Simulation summary

crystal; space group; case; method; remark; result
SnWO5; Pmc21; -; r2SCAN; -; distance from O to its farthest first-shell neighbor 1.976 Å
SbSBr; Pnma; +1.5% biaxial strain in the (001) plane; PBE+D3(BJ); -; "distance from Sb to its farthest first-shell neighbor 2.938 Å; perpendicular strain ε⊥ along the (001) normal -1.452 %"
HfWV2O8; Cmmm; no spin; r2SCAN; -; N(E) within ~0.4 eV of EF 0.774 states/eV per atom
ZnS; Fm-3m; at 12 GPa; PBE+D3(BJ); doubtful; N(E) within ~0.2 eV of EF 0.108 states/eV per atom
alpha-GeTe; -; -1.6% biaxial strain in the (10-10) plane; PBEsol; -; lowest optical phonon frequency at Γ (imaginary shown as negative) 67.14 cm-1
SrHfO3; P4/mbm; -; PBEsol; without LO-TO splitting; top zone-centre optical mode 796 cm-1
Pb2HfRuO6; C2/m; -; r2SCAN+rVV10; -; "N(E) within ~0.2 eV of EF 0.303 states/eV per atom; spin polarization around the Fermi energy -100 %; largest local spin magnetic moment μ_spin 1.458 μ_B"
ordered Sn0.75Ge0.25O2; Pmmm; -1.5% biaxial strain in the (001) plane; PBEsol; doubtful; elastic strain energy 9.952 meV per atom
PbSiP2; P3m1; +1.6% biaxial strain in the (0001) plane; PBE+D3(BJ); -; theoretical band gap 0.3 eV
KTlBr2; P-3m1; -; r2SCAN; -; B0 18 GPa
Cd2SSe; P-4m2; +1.2% shear strain between [100] and [001]; Stillinger-Weber (force field); -; "elastic strain energy 0.481 meV per atom; σ_shear 0.490 GPa"
Cd3MnO4; Pm-3m; -; PBEsol; doubtful; N(E) within ~0.4 eV of EF 0.072 states/eV per atom